| compound | symmetry | case | method | remark | surface energy σ [J/m^2] | observed |
|---|---|---|---|---|---|---|
| AuV8 | I4/mmm, #139 | (100) facet, 8.9 Å film | DFT (PBEsol) | - | 3.1 | - |
| D022 Ni3W | - | (100) facet, 5.3 Å film | r2SCAN meta-GGA | - | 3.0 | - |
| CuPd4 | I4/mmm, #139 | (110) facet, 3.9 Å film | DFT (PBEsol) | - | 1.9 | - |
| MgPb4Se5 | C2/m, #12 | (100) facet, 6.1 Å film | vdW-DF-C09 | doubtful: it includes the strain energy of another functional's geometry | 0.6 | - |
| Mg2Pd2Sc | P-3m1, #164 | (11-20) facet, 9.0 Å film | HISS | doubtful: it includes the strain energy of another functional's geometry | 1.1 | - |
| CdSSe2Zn2 | I-4m2, #119 | (100) facet, 4.0 Å film | PET-MAD-S 1.6+D3(BJ) (machine-learned potential) | - | 0.5 | - |
| As2SSc6 | C2/m, #12 | (110) facet, 7.0 Å film | r2SCAN meta-GGA | - | 1.5 | - |
| AlSnS2 | R-3m | (11-20) surface, 8.6 Å film | r2SCAN meta-GGA | - | 0.5 | - |
| CaNaP | F-43m, #216 | (110) facet, 4.7 Å film | r2SCAN meta-GGA | - | 0.6 | - |
| MgMnZn6 | Amm2, #38 | (010) facet, 4.1 Å film | r2SCAN meta-GGA | doubtful: it includes the strain energy of another functional's geometry | 1.1 | - |
| GaIn2Sb3 | Imm2, #44 | (010) facet, 13.5 Å film | r2SCAN meta-GGA | - | 0.5 | - |
| AlMn2Si | I4/mmm, #139 | (100) facet, 3.7 Å film | SOGGA | doubtful: it includes the strain energy of another functional's geometry | 2.2 | - |
| Pd4Te | Fdd2, #43 | (010) facet, 9.9 Å film | mBEEF | doubtful: it includes the strain energy of another functional's geometry | 1.0 | - |
| Na | Im-3m | (111) surface, 9.6 Å film | WC | doubtful: it includes the strain energy of another functional's geometry | 0.3 | Na (Im-3m): mean surface energy = 0.28 J/m² |
| GeIn2Te | I-42d, #122 | (110) facet, 9.0 Å film | r2SCAN meta-GGA | - | 0.5 | - |
| AlAs2B2P | Imm2, #44 | (100) facet, 5.3 Å film | WC | doubtful: it includes the strain energy of another functional's geometry | 1.2 | - |